KNa2N9 [C2/m] / HSE / calculated energy band gap 5.5 eV
ZrInSb<sub>2</sub> [Amm2] / HSE / calculated energy band gap 0.0 eV